Calculated properties

Formula, Case, Method, Remark, Isotropic hyperfine coupling constant of ¹⁷⁷Hf [MHz], Axial hyperfine constant b of hafnium-177 with A∥ = a + 2b [MHz]
monoclinic hafnium oxide, "Vac_Hf-Vac_O pair, charge -3, spin 1/2, on the O site with 3 Hf at a mean 2.08 Å, about C1 symmetry, nucleus: Hf with 6 O at 2.03 to 2.23 Å, with the most spin", DD-PBE0 on HSE06 geometries, "hardly checked against measurements for such a metal; the orbital term is left out, and may be large; the isotropic part lacks core polarization", 259, 15.2